formula; case; method; remark; result
Si dangling bond (backed by two O and one Si) with added H near the interface of SiO2 on Si(001) (model 2); at a depth of 0.9 Å in amorphous SiO₂ from interface 1; DFT-HSE06; one site in one model; net spin moment of the cell at charge 0 0.00 Bohr magnetons
interstitial O near the interface of amorphous SiO2 on amorphous InGaZnO4; 3.2 Å into the amorphous InGaZnO4 from interface 2, bonded to 2 In + 1 O at charge +1, bonded to 3 In + 1 Zn at charge -2; DFT-HSE06; one site in one model; "net spin moment of the cell at charge -1 1 Bohr magnetons; O–In bond length, the shortest bond of the O atom, in charge state -1 2.114 Å; IAO-based partial atomic charge on O at total charge -1 -0.71 e; maximum Hirshfeld spin moment on a single atom (O), charge state -1 0.52 Bohr magnetons"
a C dangling bond (backed by three Si, a C adatom on the hollow site) near the interface of SiO2 on the polar faces of 4H-SiC (model 3); 0.4 Å into the amorphous SiO2 from interface 1, the Si face, (0001), of 4H-SiC against SiO2; DFT-HSE06; one site in one model; "net spin moment of the cell at charge 0 1 Bohr magnetons; C–Si bond length, the shortest bond of the C atom, in charge state 0 1.964 Å; IAO-based partial atomic charge on C at total charge 0 -0.66 e; maximum Hirshfeld spin moment on a single atom (C), charge state 0 0.70 Bohr magnetons"